We ran r²SCAN+rVV10 on the ligand transfer O* + SF4 → O-SF3* + F*, which hands F to a top Ti atom (originally bonded to 5 O) on adsorbate-free rutile-type TiO$_{2}$(110) (A = 1.15 nm² per surface cell) (remark: sensitive to the slab's thickness) and found that its length of the newly formed F-Ti bond in the product is 1.77 Å and its length of the newly formed S-O bond in the product is 1.73 Å.